Relaxed structures from a DFT study of the gas-phase protolysis WO(CH3O)2F2 + CH3OH → WO(CH3O)3F + HF

They can include metastable forms and fragments. Learned potentials proposed many of the starting structures.

A free molecule (2 C, 2 F, 6 H, 3 O and 1 W atoms, singlet), relaxed in ωB97X-D3(BJ):
14
pbc="F F F"
W 0.536 -0.698 0.197
C 0.574 0.549 -2.609
H 0.223 0.091 -3.545
H 1.676 0.538 -2.581
H 0.212 1.588 -2.552
O 0.07 -0.194 -1.52
C -1.448 0.286 2.236
H -0.647 0.382 2.986
H -2.124 1.152 2.302
H -2.016 -0.639 2.422
O -0.886 0.251 0.935
F 1.385 -0.436 1.861
F 2.323 -0.543 -0.415
O 0.122 -2.326 0.283

A free molecule (3 C, 1 F, 9 H, 4 O and 1 W atoms, singlet), relaxed in ωB97X-D3(BJ):
18
pbc="F F F"
W -0.505 0.009 -0.141
C 1.514 2.155 -0.836
H 2.49 2.471 -0.435
H 1.653 1.724 -1.839
H 0.851 3.034 -0.911
O 0.951 1.198 0.037
C 0.049 0.363 2.795
H 0.891 1.038 2.57
H 0.32 -0.304 3.628
H -0.832 0.964 3.078
O -0.244 -0.419 1.656
C -1.069 -2.689 -1.534
H -0.492 -3.559 -1.18
H -0.59 -2.272 -2.435
H -2.094 -3.011 -1.777
O -1.118 -1.708 -0.525
F 0.074 -0.026 -1.971
O -1.848 1.032 -0.18

The reactants' complex (3 C, 2 F, 10 H, 4 O and 1 W atoms, singlet), relaxed in ωB97X-D3(BJ):
20
pbc="F F F"
W -1.238 -0.171 -0.142
C -0.671 0.852 2.67
H -1.071 1.847 2.412
H 0.428 0.904 2.708
H -1.061 0.546 3.653
O -1.081 -0.087 1.704
C 0.219 -2.456 -1.334
H 1.122 -3.056 -1.144
H 0.283 -2.006 -2.339
H -0.671 -3.106 -1.291
O 0.13 -1.438 -0.354
F -1.943 1.612 -0.06
F -0.952 0.297 -1.966
O -2.601 -1.139 -0.336
C 1.829 1.046 -0.813
H 2.546 1.876 -0.721
H 1.562 0.883 -1.868
H 2.268 0.129 -0.404
O 0.656 1.324 -0.033
H 0.246 2.144 -0.341
